Calculated properties

When the reaction Ru(Me-amd)(CO)* → Ru(CO)* + Me-amd* on Ru(0001) precovered with 9.8 O per nm² (1.02 nm² cell, Me-amd: N,N'-dimethylacetamidinate) is calculated with rev-vdW-DF2 (remark: this method puts whole depositions too far uphill), the ΔE_rxn (species adsorbed separately) is 0.05 eV.
When a shorted capacitor of polar (Pca21) ZrO2 (001) between Zr-ended ZrN(111) electrodes (8 cation planes thick, rock-salt ZrN strained to fit the film, abrupt single-domain model, polarization counted from cubic fluorite) is calculated with RPBE on r2SCAN+rVV10 geometries (remark: not checked against measurements; the electrode is strained by up to 6.2%; a band edge is near the Fermi level in r2SCAN+rVV10, so carriers may spill into the film), the out-of-plane electric field in the film (negative when opposite to the polarization) is -1.8 MV/cm.
We ran DFT (r2SCAN) on oxygen vacancy in amorphous mixed Ga–Zn oxide, metal ratio Ga:Zn = 1:5 (site-averaged) (remark: a learned potential made the glass; not checked against measurements; the RPA puts such levels lower in energy) and found that its (0/2+) charge transition level below the CBM is 0.11 eV, its trap depth below EC of the (+2/0) level, after any downhill migration hop in each charge state is -0.09 eV and its thermodynamic +2/0 transition level measured down from the CBM, both charges on a single site is 0.17 eV.
When an K atom dissolved interstitially in amorphous TaN (initially placed in the largest voids and relaxed, averaged over sites) is calculated with PBEsol on r2SCAN geometries (remark: the same calculation in r2SCAN missed its lab check; a learned potential made the glass; the glass settled further at some sites; other atoms move most in some hops; single hops understate the barrier to diffusion), the energy barrier of the most facile single hop is 2.78 eV and the E_sol at the saddle point of the easiest hop, referenced to bulk K is 4.79 eV.